DFT results

1. tetragonal titanium trialuminide (TiAl3) (I4/mmm, #139): r²SCAN highest phonon frequency 413 cm-1, mean phonon frequency 268 cm-1, Debye temperature of the mean phonon frequency 513 K, widest phonon gap 0 cm-1, zero point energy 49.7 meV/atom, isochoric specific heat at 298 K 0.671 J/(g K)
2. trigonal CoF6MgSr (P-31c, #163): r2SCAN+U highest phonon frequency 527 cm-1, highest longitudinal phonon frequency at gamma 527 cm-1, mean phonon frequency 265 cm-1, Debye temperature of the mean phonon frequency 508 K, widest phonon gap 12 cm-1, zero point energy 49.2 meV/atom